According to r2SCAN meta-GGA, Ca2IrCu (P4/mmm) has an absorption cross section per unit volume of a small sphere in water from 400 to 700 nm of 30 μm²/μm³ and an absorption cross section per unit volume of a small sphere in water from 700 to 1350 nm of 3.8 μm²/μm³.

According to r2SCAN meta-GGA, Y2Ir2ZnAl (No. 72) has an absorption cross section per unit volume of a small sphere in water from 400 to 700 nm of 15 μm²/μm³ and an absorption cross section per unit volume of a small sphere in water from 700 to 1350 nm of 4.6 μm²/μm³.